Computed values

- aqueous cleavage of the Zn-O bond of Zn(OH)(H2O)2-OZn(OH)(H2O)2 (a cluster model of an oxide of In, Ga, Zn or Sn, such as IGZO or ITO) by HF with H3O⁺, 3 extra explicit H2O, [preassociated etchant] = 1 M, via initial coordination of the entering group to the metal: LC-ωPBE-D3(BJ)/SMD//B3LYP-D4 (remark: this method missed its lab check; the metal has fewer neighbors than in many solids, so may react far more easily than its film; the metal may hold too few waters; ωB97M-V's barriers on metals are below measured ones; forms with a further bridge, which can be much lower, were left out) ΔG‡ at 25 °C (maximum rise in G from the reactants or any prior minimum) 33.2 kJ/mol, log10 of the pseudo-first-order Eyring rate constant per bond in s⁻¹ at 25 °C and 1 mol/L preassociated etchant 7.0